Mn2FeGe (space group F-43m, cubic) was studied in PET-OMat-S (machine-learned potential), where its lowest ω_opt(Γ) (< 0 if imaginary) equals 219.9 1/cm.